DFT (r2SCAN) run on tetragonal Mg₃Sc₄Ru (110) surface in P4/mmm, 11.4 Å thin film finished: theoretical bandgap = 0.00 eV
DFT (PBEsol) run on orthorhombic SrMg₂Rh (001) surface in Cmcm, 16.0 Å thin film finished: theoretical bandgap = 0.00 eV
HISS run on orthorhombic Zr₂TiGeO₈ in Imm2 finished: theoretical bandgap = 4.63 eV
r²SCAN+SOC run on orthorhombic copper germanide (001) surface, 4.5 Å thin film finished: theoretical bandgap = 0.00 eV
DFT (LDA) run on SnO2 in Fd-3m finished: theoretical bandgap = 2.04 eV; vs experiment: SnO2 (tetragonal, P42/mnm): band gap = 3.6 eV
hybrid DFT (HSE06) run on tetragonal Ag₂Cu₅ (100) surface in I4/mmm, 6.9 Å thin film finished: theoretical bandgap = 0.00 eV
hybrid DFT (HSE06) run on tetragonal Nb₅Mo₄Al in P4/mmm finished: theoretical bandgap = 0.00 eV
DFT (PBEsol) run on rhombohedral KHfTe₂ in R3m finished: theoretical bandgap = 0.00 eV
DFT (PBEsol) run on tetragonal MnFe₈ in I4/mmm finished: theoretical bandgap = 0.00 eV
AM05 run on monoclinic Sr₂AuAsO₆ in C2/m finished: theoretical bandgap = 1.53 eV
HSE12 run on InGaAl2P4 in I-42m finished: theoretical bandgap = 2.57 eV
N12-SX run on tetragonal HfSe in I4₁md finished: theoretical bandgap = 0.16 eV
r²SCAN+D3(BJ) run on orthorhombic NbGeTe₄ in Cmc2₁, sheet, 2-layer slab finished: theoretical bandgap = 0.00 eV
evGW@r²SCAN run on tetragonal Pb₄MgS₃Se₂ in I4mm finished: theoretical bandgap = 1.30 eV
DFT (PBEsol) run on cubic Sc₆In₂O in Fm-3m finished: theoretical bandgap = 0.00 eV
DFT (PBEsol) run on monoclinic CsVCl₆ (010) surface in C2/m, 10.3 Å thin film finished: theoretical bandgap = 0.87 eV
DFT (PBEsol) run on SrCaPtAu, (110) film, ≈8-Å-thick layer finished: theoretical bandgap = 0.00 eV
GW (G0W0@r²SCAN) run on B4CO4 in I-4, (110) surface, 4.0 Å film finished: theoretical bandgap = 7.13 eV
EV93 run on beta-silver gallium oxide (010) surface, 3.5 Å thin film finished: theoretical bandgap = 1.44 eV; vs experiment: bulk AgGaO2 (β, cristobalite structure, Pna21): band gap = 2.18 eV
hybrid DFT (HSE06) run on HfPt2Cu, (100) film, about 8 Å thick ({110} on the underlying tetragonal axes), with Li for the outermost Cu finished: theoretical bandgap = 0.00 eV
PBEsol+DMFT run on H2CoO2 in P-3m1, sheet, 2 layers finished: theoretical bandgap = 2.38 eV
hybrid DFT (HSE06) run on tetragonal Pt₅Zn (101) surface in P4/mmm, 10.7 Å thin film finished: theoretical bandgap = 0.00 eV
v2-sregTM run on CrMoAs2 in Pmc21, (010) surface, 18.7 Å film finished: theoretical bandgap = 0.00 eV
PBEsol+DMFT run on NiPd4Ag3 in Fmmm finished: theoretical bandgap = 0.00 eV
HISS run on β-zinc molybdate (110) surface, 3.6 Å thin film finished: theoretical bandgap = 5.70 eV; vs experiment: bulk ZnMoO4 (wolframite, P2/c): band gap = 3.22 eV
HSE12s run on orthorhombic Mg₈Au₃Bi₂ (010) surface in Cmmm, 7.3 Å thin film finished: theoretical bandgap = 0.00 eV
HISS run on tetragonal LaPdGeN (100) surface in P4/nmm, 5.9 Å thin film finished: theoretical bandgap = 0.00 eV
rev-vdW-DF2 run on tetragonal LaPd₄Sn₂ (001) surface in P4₂/mnm, 8.5 Å thin film finished: theoretical bandgap = 0.00 eV
hybrid DFT (HSE06) run on monoclinic W₂Te₃S in Cm finished: theoretical bandgap = 1.14 eV
hybrid DFT (HSE06) run on Ru2Ni3Al2Si3 in Amm2 finished: theoretical bandgap = 0.00 eV
DFT (r2SCAN) run on Ag2Pt3Cu3 in R-3m finished: theoretical bandgap = 0.00 eV
HISS run on hexagonal IrCu₃ (10-10) surface in P6₃/mmc, 13.4 Å thin film finished: theoretical bandgap = 0.00 eV